First-principles data

formula	space group	case	theory	remark	result
AsMo	P-6m2	-	DFT-PBEsol	-	ρ_ph(300 K) in the ab plane 15.00 μΩ cm; phonon contribution to the c-axis resistivity at 300 K 11.15 μΩ cm; electron-phonon coupling parameter 0.263; mean free path of electrons at 300 K 9.433 nm
CuTiW	I4mm	-	MS0	-	enthalpy of formation 0.20 eV per atom
alpha-Sn	Fd-3m	+0.8% uniaxial strain parallel to [001]	TM	-	electronic density of states near the Fermi level (within about 0.2 eV) 0.039 states/eV per atom; ΔE vs. the undeformed cell 0.096 meV atom⁻¹; σ_uniaxial (tensile > 0) 0.195 GPa
AlCuMo₂	P4/mmm	lattice fixed to that of Ti₂CuAl	PET-OMat-S (machine-learned potential)	-	frequency of the lowest Γ-point optical mode (negative values denote imaginary frequencies) 87.45 cm⁻¹
CdS₂Se₃Zn₄	R3m	-	MACE-MPA-0+D3(BJ) (machine-learned potential)	-	frequency of the lowest Γ-point optical mode (negative values denote imaginary frequencies) 29.69 cm⁻¹
ilmenite-type MnNiO₃	-	-	DFT-r2SCAN	without LO-TO splitting	highest Γ-point phonon frequency 665 cm⁻¹
Ba₂OP₂Sr₂	I4/mmm	(001)-plane biaxial strain: +2%, cell clamped out of plane	GW (G0W0 from r2SCAN)	-	theoretical minimum direct band gap 1.577 eV
C₆HfNbSi₄	Cm	-	DFT-r2SCAN	-	electronic density of states near the Fermi level (within about 0.4 eV) 0.298 states/eV per atom